DFT results

When C14H12N2O4 (P-1, triclinic) (+1.6% equibiaxial strain in (001)) is calculated with PET-OMAD-S+D3(BJ) (machine-learned potential), the strain energy is 0.191 meV/atom and the mean in-plane stress (negative in compression) is 0.168 GPa.